Computed values

1. Mn3CrSe6 [R-3], (0001) surface: r2SCAN work function Φ 4.52 eV
2. Fe5Pd [Cmmm], (131) surface: r2SCAN work function Φ 4.65 eV
3. AlBr6Cs2Hg [No. 225], (211) face: r²SCAN+rVV10 work function Φ 4.94 eV
4. Hf2RhTa2 [No. 139], (103) face: r2SCAN work function Φ 3.86 eV
5. Bi4HfTi4 [No. 87], (210) face: r2SCAN work function Φ 4.02 eV
6. Sc2Te [No. 62], (100) face: r²SCAN+rVV10 work function Φ 3.80 eV
7. Sc8RuAg2 [C2/m], (20-1) surface: r2SCAN work function Φ 3.43 eV
8. Ca3PtZn2 [Pnma], (101) surface: r2SCAN work function Φ 2.67 eV
9. N4Sc3Ti2 [No. 12], (201) face: r2SCAN work function Φ 3.11 eV
10. Au5Ba [No. 191], (11-21) face: r²SCAN+rVV10 work function Φ 3.82 eV
11. In2Li7 [No. 164], (01-11) face: r2SCAN work function Φ 2.97 eV
12. Y3CuAl3Si2 [P-62m], (10-10) surface: r2SCAN work function Φ 2.88 eV
13. IrMg6 [No. 63], (221) face: r2SCAN work function Φ 3.62 eV
14. Mn3S6Tl2 [No. 12], (20-1) face: r2SCAN work function Φ 4.67 eV
15. Hf5Sb3Zn [No. 193], (10-10) face: r2SCAN work function Φ 4.20 eV
16. GeIn4La3 [No. 140], (100) face: r²SCAN+rVV10 work function Φ 3.58 eV